DFT results

- TbCu₄Ag (F4̄3m, No. 216): DFT (r2SCAN) ρ_calc 9.74 g/cm³, energy above the lowest-energy combination of other phases -39 meV atom⁻¹, density of states at the Fermi level 0.54 per eV per atom
- Ba5Ge5N2 (Imm2): r²SCAN+rVV10 ρ_calc 5.72 g/cm³, energy above the lowest-energy combination of other phases 146 meV atom⁻¹, E_coh per atom 4.03 eV/atom, density of states at the Fermi level 0.20 per eV per atom
- Na₂HgSiSe₄ (I4̄, No. 82): r²SCAN+rVV10 ρ_calc 4.49 g/cm³, E_coh per atom 3.11 eV/atom
- Nb₃Co₃CuInSn₂ (Imm2, No. 44): DFT (r2SCAN) ρ_calc 8.86 g/cm³, energy above the lowest-energy combination of other phases 83 meV atom⁻¹, E_coh per atom 4.77 eV/atom
- CsAgZrS₃ (Cmcm, No. 63): r²SCAN+rVV10 ρ_calc 4.74 g/cm³, energy above the lowest-energy combination of other phases 33 meV atom⁻¹, E_coh per atom 4.57 eV/atom
- ZnSb₂O₄ (Pbcn, No. 60): r²SCAN+rVV10 ρ_calc 5.81 g/cm³, energy above the lowest-energy combination of other phases 51 meV atom⁻¹, E_coh per atom 4.10 eV/atom
- CdTe2 (Pnnm): r²SCAN+rVV10 ρ_calc 6.41 g/cm³, energy above the lowest-energy combination of other phases 82 meV atom⁻¹, E_coh per atom 2.37 eV/atom
- AlAmN₂ (Fdd2, No. 43): DFT (r2SCAN) ρ_calc 9.13 g/cm³, energy above the lowest-energy combination of other phases 264 meV atom⁻¹, E_coh per atom 5.06 eV/atom